Task: estimate the r²SCAN+rVV10 shifted to the HSE06 gap result for Ag1 Ga1 P2 Se6 in No. 61.
Answer: zero-frequency electronic refractive index 2.63, high-frequency dielectric constant ε<sub>∞</sub> 6.93, refractive index at 589 nm 2.87, optical birefringence (λ → ∞) 0.220, refractive-index anisotropy at 589 nm 0.301 and optical absorption edge at 1 μm⁻¹ (direct transitions only) 2.73 eV

Q: What does r²SCAN+U+rVV10 shifted to the HSE06 gap give for Cl7 Cs3 Mn1 in No. 127?
A: The zero-frequency electronic refractive index is 1.90, the high-frequency dielectric constant ε<sub>∞</sub> is 3.59, the refractive index at 589 nm is 2.05, the optical birefringence (λ → ∞) is 0.027, the refractive-index anisotropy at 589 nm is 0.003 and the optical absorption edge at 1 μm⁻¹ (direct transitions only) is 1.97 eV.

Q: What does r²SCAN+rVV10 shifted to the HSE06 gap give for C<sub>6</sub>H<sub>6</sub>N<sub>2</sub>O<sub>8</sub>U in No. 7?
A: The zero-frequency electronic refractive index is 1.77, the high-frequency dielectric constant ε<sub>∞</sub> is 3.13, the refractive index at 589 nm is 1.81, the optical birefringence (λ → ∞) is 0.101, the refractive-index anisotropy at 589 nm is 0.113 and the Abbe value is 29.

Task: estimate the r²SCAN+rVV10 shifted to the HSE06 gap result for Cl6 K1 Na2 Sb1 in No. 146.
Answer: zero-frequency electronic refractive index 1.81, high-frequency dielectric constant ε<sub>∞</sub> 3.28, refractive index at 589 nm 1.87, optical birefringence (λ → ∞) 0.020, refractive-index anisotropy at 589 nm 0.024 and Abbe value 19